DFT results

Compound & Space group & System & Method & Remark & Result \\
\hline
low quartz (silicon(IV) oxide) & - & Sb_Si, charge 0, spin 1/2, about C1 symmetry, nucleus: O with 2 Si at 1.62 to 1.63 Å, 3.32 Å from the atom with the most spin & PBEsol on HSE06 geometries & - & ¹⁷O Fermi contact term -10.5 MHz; ¹⁷O anisotropic hfi parameter (A∥ − a)/2 -1.50 MHz; nuclear quadrupole coupling constant of ¹⁷O -5.03 MHz; ∫(ρ↑ − ρ↓) dV over the atom's Voronoi cell 0.021 electrons \\
disilicon dinitride oxide & Cmc2_1 & Zn_Si, charge 0, spin 1, about C1 symmetry, nucleus: O with 2 Si at 1.61 to 1.63 Å, 2.66 Å from the atom with the most spin & HSE06 & - & ¹⁷O Fermi contact term -6.33 MHz; ¹⁷O anisotropic hfi parameter (A∥ − a)/2 -2.12 MHz; nuclear quadrupole coupling constant of ¹⁷O -5.14 MHz; nuclear quadrupole coupling asymmetry η 0.22; ∫(ρ↑ − ρ↓) dV over the atom's Voronoi cell 0.022 electrons; s contribution to the site's PAW-sphere spin magnetisation 0.002 electrons \\
baddeleyite-type hafnium(IV) oxide & - & N_i-N_i pair, charge -1, spin 1/2, about Ci symmetry, nucleus: O with 4 Hf at 2.13 to 2.24 Å, 3.97 Å from the atom with the most spin, mean of 2 alike & PBEsol on HSE06 geometries & - & ¹⁷O Fermi contact term -2.98 MHz; ¹⁷O anisotropic hfi parameter (A∥ − a)/2 -1.34 MHz; nuclear quadrupole coupling constant of ¹⁷O 0.55 MHz; ∫(ρ↑ − ρ↓) dV over the atom's Voronoi cell 0.010 electrons \\
bixbyite diindium trioxide & Ia-3 & Na_In, charge -1, spin 1/2, on the In site with 6 O at a mean 2.18 Å, about C1 symmetry, nucleus: O with 3 In at 2.16 to 2.40 Å and 1 Na at 2.48 Å, with the most spin & HSE06 & this charge is never the stable one & ¹⁷O Fermi contact term -40.1 MHz; ¹⁷O anisotropic hfi parameter (A∥ − a)/2 -122 MHz; nuclear quadrupole coupling constant of ¹⁷O -14.1 MHz; nuclear quadrupole coupling asymmetry η 0.23; ∫(ρ↑ − ρ↓) dV over the atom's Voronoi cell 0.832 electrons; s contribution to the site's PAW-sphere spin magnetisation 0.011 electrons \\
α-aluminum(III) oxide & R-3c & Fe_i, charge 0, spin 1, about S6 symmetry, nucleus: O with 4 Al at 1.86 to 1.98 Å, 4.65 Å from the atom with the most spin, mean of 6 alike & HSE06 & - & ¹⁷O Fermi contact term -0.88 MHz; ¹⁷O anisotropic hfi parameter (A∥ − a)/2 -0.16 MHz; nuclear quadrupole coupling constant of ¹⁷O 2.36 MHz; nuclear quadrupole coupling asymmetry η 0.56; ∫(ρ↑ − ρ↓) dV over the atom's Voronoi cell 0.001 electrons \\
hafnium zirconate & Pc & Cu_Hf, polar orthorhombic phase, Hf and Zr in alternate (001) planes, charge +2, spin 3/2, about C1 symmetry, nucleus: O with 1 Zr at 2.22 Å, 1 Hf at 2.25 Å and 1 O at 2.50 Å, with the most spin & HSE06 & a lower, rearranged state exists & ¹⁷O Fermi contact term -16.4 MHz; ¹⁷O anisotropic hfi parameter (A∥ − a)/2 -43.2 MHz; nuclear quadrupole coupling constant of ¹⁷O -15.3 MHz; nuclear quadrupole coupling asymmetry η 0.10; ∫(ρ↑ − ρ↓) dV over the atom's Voronoi cell 0.920 electrons; s contribution to the site's PAW-sphere spin magnetisation 0.013 electrons \\
monoclinic zirconium(IV) oxide & - & As_Zr, charge 0, spin 1/2, about C1 symmetry, nucleus: O with 3 Zr at 2.09 to 2.21 Å, 2.51 Å from the atom with the most spin & r2SCAN on HSE06 geometries & this charge is never the stable one; in a test radical the isotropic part was over 25% off the all-electron value & ¹⁷O Fermi contact term -21.5 MHz; ¹⁷O anisotropic hfi parameter (A∥ − a)/2 -6.67 MHz \\
beta-gallium sesquioxide & C2/m & Ga_i, charge +2, spin 1/2, about Cs symmetry, nucleus: O with 3 Ga at 1.84 to 1.94 Å, 4.53 Å from the atom with the most spin, mean of 2 alike & DD-PBE0 on HSE06 geometries & this charge is never the stable one & ¹⁷O Fermi contact term -3.83 MHz; ¹⁷O anisotropic hfi parameter (A∥ − a)/2 -0.29 MHz; nuclear quadrupole coupling constant of ¹⁷O 5.31 MHz; ∫(ρ↑ − ρ↓) dV over the atom's Voronoi cell 0.002 electrons \\
zinc monoxide & - & N_i, charge +2, spin 1/2, about Cs symmetry, nucleus: O with 4 Zn at 1.93 to 1.97 Å, 2.71 Å from the atom with the most spin, mean of 2 alike & PBEsol on HSE06 geometries & this charge is never the stable one & ¹⁷O Fermi contact term -2.75 MHz; ¹⁷O anisotropic hfi parameter (A∥ − a)/2 -1.60 MHz; ∫(ρ↑ − ρ↓) dV over the atom's Voronoi cell 0.009 electrons \\
indium gallium zinc oxide & P2/m & Si_Ga-V_Ga pair, Ga and Zn ordered in rows, charge -1, spin 1/2, about C1 symmetry, nucleus: O with 2 Ga at 1.89 to 2.20 Å and 2 Zn at 1.98 to 1.99 Å, 2.55 Å from the atom with the most spin & PBEsol on HSE06 geometries & this charge is never the stable one & ¹⁷O Fermi contact term -14.2 MHz; ¹⁷O anisotropic hfi parameter (A∥ − a)/2 -14.6 MHz; ∫(ρ↑ − ρ↓) dV over the atom's Voronoi cell 0.089 electrons \\
zircon-type hafnium(IV) silicate & - & Si_Hf, charge +1, spin 1/2, about C1 symmetry, nucleus: O with 1 Si at 1.67 Å and 1 Hf at 2.15 Å, with the most spin & PBEsol on HSE06 geometries & a lower, rearranged state exists & ¹⁷O Fermi contact term -22.2 MHz; ¹⁷O anisotropic hfi parameter (A∥ − a)/2 -74.7 MHz; nuclear quadrupole coupling constant of ¹⁷O -7.17 MHz; ∫(ρ↑ − ρ↓) dV over the atom's Voronoi cell 0.488 electrons \\
hexagonal lanthanum sesquioxide & - & H_i-O_i pair, charge 0, spin 1/2, about Cs symmetry, nucleus: O with 1 H at 1.47 Å and 4 La at 2.30 to 3.02 Å, part of the defect, 2.02 Å from the atom with the most spin & PBEsol on HSE06 geometries & this charge is never the stable one & ¹⁷O Fermi contact term -80.5 MHz; ¹⁷O anisotropic hfi parameter (A∥ − a)/2 -64.4 MHz; nuclear quadrupole coupling constant of ¹⁷O -6.27 MHz; ∫(ρ↑ − ρ↓) dV over the atom's Voronoi cell 0.396 electrons \\
anatase TiO2 & I41/amd & N on O's site next to interstitial H, charge +1, spin 1/2, about Cs symmetry, nucleus: O with 3 Ti at 1.94 to 1.96 Å, 2.9 Å from the atom with the most spin, mean of 2 alike & PBEsol on HSE06 geometries & this charge is never the stable one & ¹⁷O Fermi contact term -4.54 MHz; ¹⁷O anisotropic hfi parameter (A∥ − a)/2 -6.08 MHz; nuclear quadrupole coupling constant of ¹⁷O -0.95 MHz; ∫(ρ↑ − ρ↓) dV over the atom's Voronoi cell 0.038 electrons \\